DFT results

At the r2SCAN meta-GGA level, monoclinic CmSiS3 (P2_1/c) shows a mean Bader basin volume (Cm) of 19.8 Å³, a mean Bader basin volume (Si) of 8.0 Å³ and a mean Bader basin volume (S) of 27.6 Å³. At the r2SCAN+U+rVV10 level, trigonal AgCrSnCl6 (P312) shows an electron mass (in the ab plane) of 2.3 m_e and an electron mass (along c) of 1.5 m_e. According to r2SCAN meta-GGA, monoclinic Zr2V4Zn3C3 (C2/c) has a magnetic moment of 0.08 μB/atom. At the r2SCAN+rVV10 level, monoclinic C8H5NO5 (P2_1/c) shows an electron effective mass of 22.00 m_e. According to r2SCAN+rVV10, trigonal Sr2EuSe3 (P-3m1) has a quadrupole coupling size (Eu) of 17.3 MHz and a highest NQR line (Eu) of 5.19 MHz. At the r2SCAN meta-GGA level, Pd7Bi2Se2 (C2/m) shows an interband ε2 (0.5 eV) of 53, an interband ε2 (0.75 eV) of 35, an interband ε2 (1 eV) of 30, an interband ε2 (1.25 eV) of 27, an interband ε2 (1.5 eV) of 24 and an interband ε2 (2 eV) of 19. According to r2SCAN meta-GGA, orthorhombic BaCe2ZnN4 (Cmcm) has an electrons per atom (filled shells, Ba 5p) of 5.9, a band centre from the valence band top (filled shells, Ba 5p) of -12.02 eV, an electrons per atom (filled shells, Ce 5d) of 1.8, a band centre from the valence band top (filled shells, Ce 5d) of -2.16 eV, an electrons per atom (filled shells, Ce 4f) of 1.0 and a band centre from the valence band top (filled shells, Ce 4f) of -0.79 eV. At the r2SCAN meta-GGA level, NbMnNi (Imma) shows an electrons per atom (filled shells, Nb 4d) of 4.4, a band centre from the Fermi level (filled shells, Nb 4d) of -2.15 eV, an electrons per atom (filled shells, Mn 3d) of 5.7, a band centre from the Fermi level (filled shells, Mn 3d) of -2.81 eV, an electrons per atom (filled shells, Ni 3d) of 8.7 and a band centre from the Fermi level (filled shells, Ni 3d) of -2.59 eV. According to r2SCAN+U, Cs4Pu3O10 (P-1) has a magnetisation of 0.29 T. At the r2SCAN+rVV10 level, trigonal SrHgPaCl6 (P-31c) shows an electron mass (in the ab plane) of 20 m_e. At the r2SCAN meta-GGA level, trigonal Pt2HfO6 (P-31m) shows an electron effective mass of 1.00 m_e. According to r2SCAN+rVV10, triclinic CsPuBr5 (P-1) has a field gradient Vzz (Cs) of 2.59 ×10²¹ V/m², a field gradient's asymmetry (Cs) of 0.17, a quadrupole coupling size (Cs) of 0.215 MHz and a highest NQR line (Cs) of 0.046 MHz. According to r2SCAN meta-GGA, tetragonal ZrPd12Al3 (P4/mmm) has an electrons per atom (filled shells, Zr 4d) of 2.8, a band centre from the Fermi level (filled shells, Zr 4d) of -3.05 eV, an electrons per atom (filled shells, Pd 4d) of 9.3, a band centre from the Fermi level (filled shells, Pd 4d) of -2.87 eV, an electrons per atom (filled shells, Al 3p) of 1.9 and a band centre from the Fermi level (filled shells, Al 3p) of -3.88 eV. At the r2SCAN meta-GGA level, ScPd8Cu2 (C2/m) shows a resistivity times mean free path along worst axis of 23.1 ×10⁻¹⁶ Ω m². At the r2SCAN meta-GGA level, orthorhombic Sn2O(CO3) (P2_12_12_1) shows a hole mass (along a) of 3.5 m_e, a hole mass (along c) of 4.8 m_e and a hole mass (along b) of 8.0 m_e. At the r2SCAN+rVV10 level, orthorhombic Cs2ZnTe2 (Ibam) shows a formation energy of -1.08 eV/atom.